{"formula": "V₃Mo₅N₈", "sg": "P-6m2", "case": "substitutional Ti impurity at the vanadium site (Ti_{V}) (site 1 of 2), 16.7% Ti doping", "xc": "HSE06", "spin polarisation near the Fermi level [%]": -20.43, "net spin moment of the cell [μB]": 7.569, "largest spin moment on one atom [μB]": 1.514}
{"formula": "ZrWN₂", "sg": "P-6m2", "xc": "optB88-vdW", "density of states within about 0.4 eV of the Fermi level [states/eV per atom]": 0.385}
{"formula": "Fe8Ir", "sg": "C2/m", "xc": "r2SCAN", "calculated band gap [eV]": 0.00}
{"formula": "Cd₃ZnSSe₃", "sg": "Pm", "case": "neutral S-on-Se antisite (S_{Se}) (site 3 of 3), 32-atom supercell, elemental reference states", "xc": "r2SCAN", "defect formation energy [eV]": -0.20}
{"formula": "La5YAg4", "sg": "P4/mmm", "case": "(110) surface, 5.3 Å film", "xc": "HSE06", "remark": "doubtful", "density of states within about 0.2 eV of the Fermi level [states/eV per atom]": 1.087}
{"formula": "MgCd3ZnTe5", "sg": "R3m", "xc": "PBEsol", "elastic constant C13 [GPa]": 28.11, "elastic constant C33 [GPa]": 70.92, "elastic constant C44 [GPa]": 12.24, "Poisson's ratio (Hill average)": 0.344, "longitudinal speed of sound in a polycrystal [km/s]": 3.360, "transverse speed of sound in a polycrystal [km/s]": 1.639}
{"formula": "Sc3ZnN", "sg": "Cmcm", "case": "(110) surface, 6.3 Å film", "xc": "HISS", "remark": "doubtful: it includes the strain energy of another functional's geometry", "surface energy [J/m²]": 1.49}
{"formula": "InGa₃Se₄", "case": "two-dimensional crystal", "xc": "PBEsol", "calculated widest gap near the Fermi level [eV]": 1.847, "calculated gap between filled and empty levels [eV]": 1.847}
{"formula": "Cd₂SSe", "sg": "P-1", "case": "substitutional Br impurity at the S site (Br_{S}) (site 1 of 2), 1 in every 9 substituted", "xc": "r2SCAN", "remark": "doubtful", "substitution energy [eV]": -0.36}
{"formula": "IrNi₂(001) surface", "sg": "I4/mmm", "case": "5.1 Å thick layer", "xc": "PBEsol", "remark": "doubtful", "density of states within about 0.2 eV of the Fermi level [states/eV per atom]": 1.984}
{"formula": "Sr₂Ca₂SbBiO", "sg": "I4mm", "xc": "PBEsol", "volume [Å³ per atom]": 27.4}
{"formula": "SrSiO3", "sg": "Pna21", "case": "(010) surface, 22.5 Å film", "xc": "HSE06", "electron affinity [eV]": 1.16}
{"formula": "In2GaTeSe2", "case": "sheet", "xc": "HSE06", "calculated widest gap near the Fermi level [eV]": 2.188, "calculated gap between filled and empty levels [eV]": 2.188}
{"formula": "Nb4B2SnSe", "sg": "Amm2", "xc": "r2SCAN", "remark": "doubtful: the average over energy may be far from the value at the Fermi level itself, and can even change the other way", "density of states within about 0.4 eV of the Fermi level [states/eV per atom]": 0.384}
{"formula": "V₂RhC", "sg": "P6₃/mmc", "case": "neutral Rh-on-vanadium antisite (Rh_{V}), 32-atom supercell", "xc": "r2SCAN", "density of states within about 0.4 eV of the Fermi level [states/eV per atom]": 0.696}
{"formula": "CaMg₂Cu₄", "sg": "I4/mcm", "xc": "HSE06", "density of states within about 0.4 eV of the Fermi level [states/eV per atom]": 0.338}
{"formula": "α-Ti₃C₂Si", "case": "substitutional Sn impurity at the Si site (Sn_{Si}), 1 in every 8 substituted", "xc": "r2SCAN", "density of states within about 0.4 eV of the Fermi level [states/eV per atom]": 0.299}
{"formula": "Zr₂TiS₄Se₂", "sg": "Cm", "xc": "HSE03", "calculated band gap [eV]": 0.89}
{"formula": "RbVP2S7", "sg": "C2", "case": "neutral P interstitial, 33-atom cell", "xc": "TM", "net spin moment of the cell [μB]": 5, "largest spin moment on one atom [μB]": 1.752}
{"formula": "La2SbO2", "sg": "I4/mmm", "xc": "r2SCAN", "energy of formation [eV per atom]": -2.95}
{"formula": "Au₃Ag₅In₄", "sg": "P3m1", "case": "neutral vacancy on the Ag sublattice (V_{Ag}) (next to 9 Ag and 3 In), 48-atom supercell, elemental reference states", "xc": "r2SCAN+D3(BJ)-ATM", "defect formation energy [eV]": 0.65}
{"formula": "MgScCuZn", "sg": "F-43m", "case": "neutral Mg-on-Cu antisite (Mg_{Cu}), 32-atom supercell", "xc": "r2SCAN", "density of states within about 0.4 eV of the Fermi level [states/eV per atom]": 0.447}
{"formula": "AgCd₂AlS₄", "sg": "I-42m", "case": "substitutional Ge impurity at the Al site (Ge_{Al}), 1 in every 4 substituted", "xc": "r2SCAN", "lattice constant a [Å]": 5.836, "lattice constant c [Å]": 11.06, "mean distance from the doped site to its 4 nearest neighbours [Å]": 2.371, "change in volume per atom [%]": 1.209}
{"formula": "CoPt2Ni3", "sg": "P-3m1", "case": "(10-10) surface, 9.1 Å film", "xc": "r2SCAN+rVV10", "density of states within about 0.2 eV of the Fermi level [states/eV per atom]": 0.920, "spin polarisation near the Fermi level [%]": -59.87, "largest spin moment on one atom [μB]": 2.214}
{"formula": "BaPtZn₄", "sg": "Pmma", "case": "neutral vacancy on the Ba sublattice (V_{Ba}), 24-atom supercell", "xc": "PBEsol", "density of states within about 0.4 eV of the Fermi level [states/eV per atom]": 0.465}
{"formula": "Y₂Pt₉Sb", "sg": "P4/mmm", "case": "substitutional Zr impurity at the Y site (Zr_{Y}), 1 in every 4 substituted", "xc": "HSE03", "density of states within about 0.4 eV of the Fermi level [states/eV per atom]": 0.358}
{"formula": "MgCdO2", "sg": "I-42d", "case": "neutral Mg vacancy, 32-atom cell", "xc": "r2SCAN-L", "net spin moment of the cell [μB]": 2, "largest spin moment on one atom [μB]": 0.394}
{"formula": "CsRbK₂Na₄Se₄", "sg": "I4mm", "xc": "optB88-vdW", "energy of formation [eV per atom]": -1.32}
{"formula": "Ag₂AlGaSTe₃", "sg": "P1", "xc": "WC", "calculated band gap [eV]": 0.72}
{"formula": "TiAl3-type Pd₃In", "sg": "I4/mmm", "case": "substitutional Mg impurity at the In site (Mg_{In}), 1 in every 8 substituted", "xc": "r2SCAN", "substitution energy [eV]": 0.15}
{"formula": "HfNiP(11-20) surface", "sg": "P6₃/mmc", "case": "5.5 Å thick layer", "xc": "LDA", "density of states within about 0.2 eV of the Fermi level [states/eV per atom]": 0.780}
{"formula": "RbMgMnCl6", "sg": "C2", "xc": "r2SCAN", "remark": "doubtful", "hole mass (harmonic mean over directions) [m_e]": 9.130}